{"formula": "BaSiCl4F2", "sg": "I4/mmm", "xc": "PET-MAD-S 1.6+D3(BJ) (machine-learned potential)", "remark": "doubtful: the cell and its end members may not have kept one structure", "ΔE_mix vs. Fm-3m BaSiF6 and Fm-3m BaSiCl6 [meV atom⁻¹]": -22.01}
{"formula": "Rh4YCa", "sg": "F-43m", "xc": "PBEsol", "V/N [Å3/atom]": 17.2}
{"formula": "Y2EuO4I", "sg": "P4/mmm", "case": "at the lattice parameters of EuSb2O4I", "xc": "LDA+U+SOC", "magnetization M [μB/atom]": 0.75}
{"formula": "Al2Ga3BAs6", "sg": "P3m1", "xc": "CAM-B3LYP", "calculated band gap [eV]": 3.33}